{"formula": "CuLaSSe", "sg": "P2_1/c", "xc": "r2SCAN", "absolute value of the nuclear quadrupole coupling constant of copper [MHz]": 10.1, "highest pure quadrupole resonance frequency of copper [MHz]": 5.14, "electric field gradient (EFG) Vzz at selenium nuclei [×10²¹ V/m²]": 17.0, "Se quadrupolar asymmetry parameter ηQ": 0.45, "electric field gradient (EFG) Vzz at sulfur nuclei [×10²¹ V/m²]": 4.23, "S quadrupolar asymmetry parameter ηQ": 0.59}